First-principles data

| formula | space group | system | functional | remark | result |
|---|---|---|---|---|---|
| Ba$_{6}$Au$_{3}$AsP$_{2}$ | Immm, No. 71 | - | SOGGA11 | doubtful | mean electron mass 0.15 electron masses |
| CsRbMgCrH$_{6}$ | P3m1, No. 156 | - | SevenNet-l3i5 (machine-learned potential) | - | energy of formation -0.19 eV per atom |
| niobium hemicarbide(010) surface | Pnma, No. 62 | 4.6 Å film | DFT-HSE06 | - | work function 3.43 eV |
| BaVF$_{6}$(11-20) surface | R-3, No. 148 | 7.4 Å film | DFT-PBEsol | - | surface energy 0.16 J/m² |